Computed values

Compound & Symmetry & Method & Adsorption energy of intact CO (RPBE) [eV] \\
\hline
Zr$_2$V$_3$Si$_4$(100) surface & P2$_1$/c & RPBE & -1.51 \\